Calculated properties

Crystal  Symmetry  Case  Method  Remark  Result
Ca$_{11}$Al$_{14}$O$_{32}$  C2, No. 5  (110) slab  r2SCAN  -  surface energy γ 1.34 J m-2
Ba$_2$Sc$_6$C$_3$Te$_6$  P-31m, No. 162  -  r2SCAN  -  calculated density 5.41 g/cm3; formation energy ΔE$_{cp}$ relative to the most competing phases 322 meV per atom; cohesive energy E$_c$ 4.81 eV per atom; density of states at the Fermi energy 0.22 per eV per atom
spinel Li$_2$MgTi$_3$O$_8$  -  -  PBEsol  -  B$_0$ 120 GPa
ZnSbAsO6  P42nm  -  r2SCAN+rVV10  -  calculated density 6.40 g/cm3; formation energy ΔE$_{cp}$ relative to the most competing phases 52 meV per atom; cohesive energy E$_c$ 4.26 eV per atom
SrZn$_5$  P6/mmm, No. 191  -  r2SCAN  -  net magnetic moment μ 0.00 Bohr magnetons per atom
Ir2CuGa3  C2  -  r2SCAN  -  heat of formation -0.35 eV per atom
NaBa$_4$Lu$_3$H$_6$O$_6$  R-3, No. 148  -  an estimate of Ce³⁺'s light (r2SCAN+U ΔSCF and a learned potential's force constants)  -  estimated Ce³⁺ Stokes shift 0.56 eV; estimated FWHM of each of the two Ce³⁺ emission bands at room temperature 346 meV
Sr$_3$AlHO$_4$  I4/mcm, No. 140  -  an estimate of Ce³⁺'s light (r2SCAN+U ΔSCF and a learned potential's force constants)  -  estimated Ce³⁺ Stokes shift 0.16 eV; estimated FWHM of each of the two Ce³⁺ emission bands at room temperature 183 meV
VO  Pmmn  -  HSE06  -  calculated lowest direct bandgap 3.59 eV
Ba$_{24}$AuIn$_{16}$P$_{31}$  P1, No. 1  -  r2SCAN  -  heat of formation -1.00 eV per atom
BaSm$_2$PdO$_5$  P4/mbm, No. 127  (101) slab  the study of adsorption in HSE06+D4 (starting from r2SCAN's structures)  -  HSE06-D4 adsorption energy of CO -2.17 eV
TaMo$_7$Ge$_{16}$  I4/mmm, No. 139  -  r2SCAN  -  heat of formation -0.10 eV per atom
SrBi$_2$O$_4$  P2$_1$/m, No. 11  -  HSE06  -  calculated lowest direct bandgap 2.35 eV
TiVO$_3$  R3c, No. 161  -  r2SCAN+U  -  max. atomic moment 1.96 μ_B; μ_0M_s 0.00 T; energy of the lowest non-ferromagnetic order relative to the ferromagnetic state -58 meV per magnetic atom
Tl2Co5O10  P-1  -  r2SCAN  -  G-modulus 31 GPa; Young's modulus 81 GPa
CaZnS2  Pna21  -  r2SCAN  -  net magnetic moment μ 0.00 Bohr magnetons per atom
NiV$_2$O$_4$  Imma, No. 74  -  r2SCAN  -  cell volume per atom 10.4 Å³ per atom
Ca2Ge3O8  C2/m  (021) surface  r2SCAN  -  surface energy γ 0.99 J m-2
FeMoN$_2$  P6$_3$/mmc, No. 194  (10-14) slab  r2SCAN  -  workfunction 4.20 eV
chalcopyrite CdSiAs$_2$  -  -  a search for surface states (r2SCAN)  may differ on a face or cut of like energy  calculated band gap narrowing due to unoccupied surface states 0.24 eV; calculated band gap narrowing due to occupied surface states 0.00 eV; calculated portion of the bandgap spanned by surface states 0.24 eV
Ni3Pd2  R-3m  -  r2SCAN  the magnetic order is undecided  max. atomic moment 1.01 μ_B; μ_0M_s 0.00 T; absolute DOS spin polarization at E$_F$ 0.00 %; energy of the lowest non-ferromagnetic order relative to the ferromagnetic state -1 meV per magnetic atom
HgV2O6  C2/m  -  HSE06  -  calculated energy gap 3.16 eV
BaRuGe  P4/nmm, No. 129  -  r2SCAN+rVV10  -  cell volume per atom 25.2 Å³ per atom
ZrOsTe  F-43m  -  r2SCAN  -  cell volume per atom 21.1 Å³ per atom
Li$_3$Ag$_{14}$IBr$_{18}$  P31m, No. 157  -  HSE06  -  calculated lowest direct bandgap 0.78 eV
MgBeTe2  I-42d  (001) surface  r2SCAN+rVV10  -  surface energy γ 0.67 J m-2
LiFeVO$_4$  P4$_3$22, No. 95  -  r2SCAN+U  -  calculated lowest direct bandgap 0.70 eV
Ca$_2$Pd$_6$B  Fm-3m, No. 225  -  PBEsol  -  calculated density 8.68 g/cm3; formation energy ΔE$_{cp}$ relative to the most competing phases -87 meV per atom; density of states at the Fermi energy 0.21 per eV per atom
Lu2CuO4  I4/mmm  -  r2SCAN+U  -  cell volume per atom 11.7 Å³ per atom
Ti6Sn2C  Fm-3m  -  r2SCAN  -  B$_0$ 141 GPa
Sc$_3$ON$_2$  Immm, No. 71  (150) slab  r2SCAN  -  workfunction 1.87 eV
CaMgS$_2$  Fd-3m, No. 227  -  r2SCAN+rVV10  -  heat of formation -2.06 eV per atom